DFT results

Calculations on cleavage along a (111) plane doped with Se at Al sites in Al in Fm-3m (3.63 Se atoms/nm² (1 per 4 primitive surface cells), charge-neutral supercell, cleaved between atomic layers 2.30 Å apart) with RPBE on rescaled r2SCAN geometries (remark: not checked against measurements) yield a relaxed work of separation W_sep (both surfaces combined) of 0.563 J/m2.
Calculations on cleavage along a (111) plane doped with Ti at Cu sites in Cu in Fm-3m (4.52 Ti atoms/nm² (1 per 4 primitive surface cells), charge-neutral supercell, cleaved between atomic layers 2.06 Å apart) with DFT-r2SCAN (remark: not checked against measurements) yield a relaxed work of separation W_sep (both surfaces combined) of 3.05 J/m2.